First-principles data

1. orthorhombic EuYPd₂ (space group Amm2): r2SCAN free-carrier plasma frequency 3.28 eV, √⟨v_F²⟩ 3.83 ×10⁵ m/s, ρ_0λ product 18.8 ×10⁻¹⁶ Ω m², min. plasma freq. 2.97 eV, largest principal value of ω_p 3.45 eV, ρλ along the most favorable axis 16.0 ×10⁻¹⁶ Ω m²
2. BaPd2Si2 (space group Cmcm): r2SCAN unscreened Drude plasma frequency ħω_p 3.44 eV, smallest principal value of unscreened ħω_p 3.07 eV, lowest volume plasmon energy E_p 11.60 eV, Q_LSP (−ε′/ε″) at 633 nm 0.03, fraction of incident sunlight absorbed by an opaque specimen 52 %, daylight transmittance of a 10 nm film 34 %
3. tetragonal NiIn₂SnTe (space group P4/mmm): r²SCAN+rVV10 average volume of nickel atoms by Bader partitioning 15.4 Å³, average volume of indium atoms by Bader partitioning 22.5 Å³, average volume of tin atoms by Bader partitioning 24.2 Å³, average volume of tellurium atoms by Bader partitioning 38.6 Å³
4. hexagonal HfTiCSe (space group P6₃mc): r2SCAN D(E_F) 0.24 per eV per atom
5. orthorhombic Pt₂PdAl (space group Fmmm): r2SCAN 11 component of the elastic stiffness tensor in Voigt notation 270 GPa, 12 component of the elastic stiffness tensor in Voigt notation 199 GPa, 13 component of the elastic stiffness tensor in Voigt notation 194 GPa, 22 component of the elastic stiffness tensor in Voigt notation 250 GPa, 23 component of the elastic stiffness tensor in Voigt notation 173 GPa, 33 component of the elastic stiffness tensor in Voigt notation 298 GPa
6. triclinic C₁₂H₁₃N₃O₄S (space group P1̄): r²SCAN+rVV10 shortest H–N distance 1.02 angstrom, shortest C–H distance 1.08 angstrom, shortest C–O distance 1.22 angstrom, shortest O–N distance 1.23 angstrom, shortest C–N distance 1.33 angstrom, first-neighbor distance r(C–C) 1.38 angstrom
7. ScCoAs2 (space group P4/nmm): r2SCAN magnitude of C_Q(Co) 1.06 MHz, highest NQR transition frequency for Co 0.228 MHz
8. trigonal LiRaRhF₆ (space group P312): r2SCAN shortest Rh–F distance 1.99 angstrom, shortest Li–F distance 2.06 angstrom, shortest Ra–F distance 2.66 angstrom